DFT results

Task: estimate the PBEsol+SOC result for a NdRbO2(11-20) slab (R-3m) (film thickness 3.6 Å).
Answer: CBM depth below vacuum 1.58 eV

Q: What does LDA give for Te on the B site (Te_B) in AlB2-type VB2 (x_Te = 2.08%)?
A: The D(E) averaged from about 0.4 eV below to about 0.4 eV above EF is 0.466 states/eV per atom.

Q: What does PBEsol give for the (110) surface of Sc2RuBi (P4/mmm) (4.6 Å film)?
A: The vacuum work function is 4.06 eV.

Task: estimate the r2SCAN result for Mn on the Cu site (Mn_Cu) (next to 8 Al, 5 Cu and 1 Ni) in Al5Cu2Ni2Co (P4mm) (1 of 8 replaced).
Answer: D(E) averaged from about 0.4 eV below to about 0.4 eV above EF 0.336 states/eV per atom, spin polarisation of the electronic states near the Fermi level -7.02 % and max. atomic spin moment ms 2.365 μB

Task: estimate the r2SCAN result for As on the P site (As_P) in Cu5PdBaP2 (P4/mmm) (1 of 8 replaced).
Answer: D(E) averaged from about 0.4 eV below to about 0.4 eV above EF 0.328 states/eV per atom

Q: What does HSE06 give for a neutral Ga vacancy (V_Ga) in AlGaCu (P4/nmm) (24-atom supercell, referenced to the pure elements) (remark: doubtful: it includes the strain energy of another functional's geometry)?
A: The defect formation enthalpy ΔHf is 1.50 eV.

Task: estimate the DSH result for Re on the Ge site (Re_Ge) (site 1 of 3) in CaGe2O5 (P-1) (1 of 8 replaced).
Answer: calculated width of the largest electronic gap close to EF 4.191 eV, calculated energy separation between the highest filled and lowest empty states 4.191 eV, net spin magnetisation per cell 3 μB and max. atomic spin moment ms 1.797 μB

Task: estimate the r2SCAN result for O substituting for N (site 3 of 4) in Y3Sc3In2N8 (R-3m) (1 in 24).
Answer: ΔE_sub -2.90 eV

Task: estimate the PBEsol result for a neutral Fe-on-Bi antisite (site 2 of 3) in LaBi3Fe4O12 (Pm) (40-atom cell) (remark: doubtful: the moment doesn't fit the electron count, so bands are partly filled on this k-mesh).
Answer: D(E) averaged from about 0.4 eV below to about 0.4 eV above EF 0.609 states/eV per atom, spin polarisation of the electronic states near the Fermi level -65.97 %, net spin magnetisation per cell 30.12 μB and max. atomic spin moment ms 3.590 μB

Task: estimate the SOGGA result for a neutral La vacancy (V_La) in InPt3La2Si4 (P-4m2) (30 atoms per supercell).
Answer: D(E) averaged from about 0.4 eV below to about 0.4 eV above EF 0.357 states/eV per atom

Task: estimate the HISS result for W on the Mo site (W_Mo) (next to 6 Mo and 2 Ta) in Mo8Ta (I4/mmm) (1 of 24 replaced).
Answer: D(E) averaged from about 0.4 eV below to about 0.4 eV above EF 0.397 states/eV per atom

Q: What does PBEsol give for Au on the Cd site (Au_Cd) in ordered Cd0.25Hg0.75S (Pmn2_1) (1 of 4 replaced)?
A: The ΔE_sub is 2.01 eV.